Calculated properties

r2SCAN+rVV10 gives Cu(111)/molybdenum disilicide-type MoSi$_{2}$(001) a separation work of 3.58 J m⁻², a work of adhesion (capped at twice the metal surface energy) of 3.58 J m⁻², a contact angle of 22 ° and a vertical distance across the interface of 1.75 Å.

a dielectric-dependent hybrid + SOC predicts that a β-Al$_{0.5}$In$_{0.25}$Ga$_{1.25}$O$_{3}$/β-Ga$_{2}$O$_{3}$ heterostructure on a (010) β-Al$_{0.5}$In$_{0.25}$Ga$_{1.25}$O$_{3}$ substrate has a CBO (β-Ga$_{2}$O$_{3}$ relative to β-Al$_{0.5}$In$_{0.25}$Ga$_{1.25}$O$_{3}$) of -0.234 eV, a calculated bandgap of β-Al$_{0.5}$In$_{0.25}$Ga$_{1.25}$O$_{3}$ of 5.135 eV and a calculated bandgap of β-Ga$_{2}$O$_{3}$ of 4.993 eV.